Formula  Symmetry  System  Method  Remark  Electron affinity [eV]
MgPSe3  -  Bi substituting for Se in a sheet, 1 in 24  DFT (r2SCAN)  doubtful  4.7
rhombohedral Bi$_{2}$HgRb$_{2}$Cs$_{2}$ (11$\bar{2}$0)  #166  15.9 Å film  DFT (PBEsol)  -  2.5
orthorhombic CdPb$_{2}$Te$_{3}$ (001)  #71  19.9 Å film  hybrid DFT (HSE06)  -  4.1
orthorhombic NiMgO$_{3}$ (100)  #62  5.1 Å film  HSEsol  doubtful: this k-mesh is coarse for a metal  5.8